Simulation summary

With DFT (LDA), we obtain for a neutral C interstitial defect in Ca2ZnGa7 (#115) (30 atoms/cell) a D(E) averaged from about 0.4 eV below to about 0.4 eV above E_F of 0.266 states/eV per atom.